First-principles data

crystal, symmetry, case, theory, remark, net magnetic moment μ [μB/atom]
CuPtF6, R-3, -2% uniaxial deformation along [0001], HSE06, -, 0.12
copper metavanadate, P-1, -0.5% uniaxial deformation along [001], r2SCAN, -, 0.11
LiSrCuCl5F, P1, -, r2SCAN, -, 0.22
NbCuCo4, F-43m, -, PBEsol, -, 0.46
L12 Fe3Ga, -, -, optB86b-vdW, -, 1.72
MgMnC2O6, R-3, -0.5% biaxial strain in the (10-10) plane, HSE06, -, 0.50
VOsPt2, P4/mmm, -, rev-vdW-DF2+SOC, -, 0.07
Fr2Mn2BrCl5, Amm2, +2.4% axial strain along [100] at fixed cross-section, AM05+U, not the ground state, 1.00